Calculated properties

1. TaAl2 (No. 123): LDA calculated VBM–CBM gap 0.00 eV
2. Cd2Zn3S2Te3 (R3m): PET-MAD-S 1.6 (machine-learned potential) formation energy from the elements -0.65 eV atom⁻¹
3. CdHgZnSe3 (No. 25): r2SCAN V/N 26.8 A^3/atom
4. Hg7S6Se (R3m): HSEsol+SOC calculated VBM–CBM gap 0.00 eV
5. Mn3PtC (No. 115): MS-B86bl mean density of states in a window of roughly ±0.4 eV centred on E_F 0.451 states/eV per atom, maximum site-projected spin moment 3.263 μB
6. AgAuSn (F-43m): RPA@r2SCAN formation energy from the elements -0.02 eV atom⁻¹
7. Hf3Ru2Pd (No. 123): PBEsol basal-plane resistivity scaling figure of merit (ρ_0λ) 12.46 10⁻¹⁶ Ω m², out-of-plane (c-axis) ρλ product 9.166 10⁻¹⁶ Ω m², Poisson's ratio (Hill) 0.340, speed of sound (longitudinal, polycrystalline) 4.527 km s⁻¹, transverse acoustic velocity v_T in polycrystalline form 2.228 km s⁻¹, elastic-constant Debye temperature T_D 289.9 K
8. wurtsalt ZnZrN2, under an applied pressure of 2.5 GPa: PBEsol on HSE06 bands+SOC isotropically averaged electron mobility μ_e at 300 K 12.21 cm2/V·s, μ_e,ab (300 K) 17.32 cm2/V·s, electron mobility parallel to c at 300 K 1.975 cm2/V·s, hole mobility at 300 K averaged over x, y and z 115.3 cm2/V·s, hole drift mobility μ_p (⊥ c, T = 300 K) 143.9 cm2/V·s, hole mobility parallel to c at T = 300 K 58.31 cm2/V·s